Simulation summary

We ran PBE+D3(BJ) on WMo2ReSe8 (tungsten molybdenum rhenium selenide) [P-6m2] (+2% biaxial strain parallel to (0001), zero out-of-plane strain) and found that its net spin moment is 0.04 Bohr magnetons per atom.
We ran GGA-PBE on FeIr [R-3m] (+3% biaxial strain in the (0001) plane, other dimensions held) and found that its net spin moment is 0.00 Bohr magnetons per atom.